## Hg2Zn3Se4Te in R3m, neutral Zn-on-Te antisite, 40-atom cell, from the pure elements
r²SCAN+D4 results
energy of formation: 3.5 eV

## Li3SbNi2O6 in No. 12, neutral Ni vacancy (VNi), cell size N_atoms = 36
r²SCAN+rVV10 results
total spin magnetic moment of the cell: 8 Bohr magnetons
maximum local spin moment: 1.638 Bohr magnetons

## V3Cr2 in No. 139, (001) facet, thickness t = 21.8 Å
PBEsol results
specific surface energy: 2.9 J m-2

## Sc6Co3As2P in No. 5
SevenNet-0 (machine-learned potential) results
bulk modulus K: 103 GPa

## RaIrPtSe2O4 in No. 5
PBEsol results
DOS within ~0.4 eV of E_F: 0.715 states/eV per atom
ΔE_mix vs. P312 RaIrPtO6 and P312 RaIrPtSe6: 105.5 meV atom⁻¹

## Mg3La2YAg3 in No. 38
LAK results
remark: doubtful: it includes the strain energy of another functional's geometry
ΔE_mix vs. P-62m MgLaAg and P-62m MgYAg: 7.574 meV atom⁻¹

## HfMoN2 in No. 187, neutral N antisite on the Mo site (NMo), pure-element reservoirs, 32-atom supercell
r²SCAN results
energy of formation: 0.6 eV

## AgInSe2 in No. 166
r²SCAN results
DOS within ~0.4 eV of E_F: 0.271 states/eV per atom